At the revPBE level, LuTaO4 [P-4m2] (4.5 GPa) shows a computed band gap Eg of 2.10 eV.

According to GW (G0W0@PBE), alpha-cristobalite-like CO2 (-1.2% (001) biaxial strain) has a computed band gap Eg of 9.70 eV.